Calculated properties

At the DFT-PBEsol level, the Ba(K) defect in cubic perovskite potassium nickel trifluoride (1/6 substitution) (remark: doubtful) shows a net spin moment of the cell of 0.000 μB and a largest spin moment on one atom of 1.449 μB.

According to DFT-PBE, the neutral V(In) defect in ordered In₀.₅AlGa₀.₅O₃ (R3, rhombohedral) (calculated in a cell of 40 atoms) has a net spin moment of the cell of 3 μB and a largest spin moment on one atom of 0.429 μB.

According to SCAN, the neutral V(Ba) defect in ordered BaZr₀.₅Ti₀.₅O₃ (Fm-3m, cubic) (calculated in a cell of 30 atoms) has a net spin moment of the cell of 2 μB and a largest spin moment on one atom of 0.138 μB.

According to DFT-PBE, the Cd(Al) defect (6-fold site) in Al₄GeO₈ (C2/m, monoclinic) (1/8 substitution) (remark: doubtful) has a net spin moment of the cell of 0.499 μB and a largest spin moment on one atom of 0.107 μB.

According to DFT-PBE, a neutral N vacancy (next to 1 Al) in In2GaAlN4 (Pm) (32-atom cell) (remark: doubtful) has a net spin moment of the cell of 0.402 μB and a largest spin moment on one atom of 0.045 μB.

At the PBE+D4 level, the neutral V(Rb) defect in RbLaO₂ (R-3m, rhombohedral) (calculated in a cell of 28 atoms) shows a net spin moment of the cell of 1 μB and a largest spin moment on one atom of 0.105 μB.

According to LAK, the neutral V(Ge) defect in TiGeO₄ (P-42₁m, tetragonal) (calculated in a cell of 24 atoms) has a net spin moment of the cell of 3.999 μB and a largest spin moment on one atom of 0.876 μB.

According to r2SCANh, Mg substituting for Si (site 4 of 4) in GeSi4 (R-3m) (4.17% Mg) (remark: doubtful) has a net spin moment of the cell of 0.500 μB and a largest spin moment on one atom of 0.072 μB.

At the DFT-PBEsol level, the C(N) defect (site 2 of 2) in a sheet of ScNbN₂Br₂ (dopant: C, 12.5%) (remark: doubtful: the moment doesn't fit the electron count, so bands are partly filled on this k-mesh) shows a net spin moment of the cell of 0.556 μB and a largest spin moment on one atom of 0.137 μB.

At the DFT-PBE level, a neutral Mg vacancy in wurtzite MgTe (P63mc) (under -0.5% of biaxial strain in the (0001) plane, 36-atom cell) shows a net spin moment of the cell of 2 μB and a largest spin moment on one atom of 0.201 μB.

At the DFT-PBEsol level, a neutral Cu interstitial in Pb2SnI6 (P-3m1) (36-atom cell) (remark: doubtful: the moment doesn't fit the electron count, so bands are partly filled on this k-mesh) shows a net spin moment of the cell of 0.567 μB and a largest spin moment on one atom of 0.132 μB.

At the DFT-PBEsol level, a neutral Sc vacancy in ScGa2AlO6 (R3) (40-atom cell) shows a net spin moment of the cell of 3 μB and a largest spin moment on one atom of 0.401 μB.

At the DFT-PBEsol level, the neutral V(Cd) defect in CdBe₃SSe₃ (R3m, rhombohedral) (calculated in a cell of 32 atoms) (remark: doubtful: the moment doesn't fit the electron count, so bands are partly filled on this k-mesh) shows a net spin moment of the cell of 0.886 μB and a largest spin moment on one atom of 0.151 μB.

According to DFT-PBE, the Se(I) defect in Ca₂PI (R-3m, rhombohedral) (dopant: Se, 14.3%) (remark: doubtful) has a net spin moment of the cell of 0.291 μB and a largest spin moment on one atom of 0.017 μB.

According to RPBE, Au substituting for Cd in CdZn2S3 (I-4m2) (1 in 5) (remark: doubtful: the moment doesn't fit the electron count, so bands are partly filled on this k-mesh) has a net spin moment of the cell of 0.852 μB and a largest spin moment on one atom of 0.193 μB.

At the BLYP level, the Ag(Cd) defect (site 5 of 7) in ordered Cd₀.₈₇₅Zn₀.₁₂₅Se (P3m1, trigonal) (1/21 substitution) (remark: doubtful) shows a net spin moment of the cell of 0.427 μB and a largest spin moment on one atom of 0.070 μB.